Computed values

When solid Sn(C10H20NO3)(OtBu) (C10H20NO3 has SMILES CC(C)([O-])CN(CC[O-])CC(C)(C)[O-]) (crystalline molecular solid, P21/c symmetry, primitive-cell Z = 8) is calculated with rev-vdW-DF2, the average tin–oxygen bond length is 2.020 Å, the average tin–nitrogen bond length is 2.341 Å, the closest intermolecular O···H contact is 2.34 Å, the closest intermolecular C···H contact is 2.69 Å, the closest intermolecular H···H contact is 2.17 Å and the closest intermolecular Sn···C contact is 3.83 Å.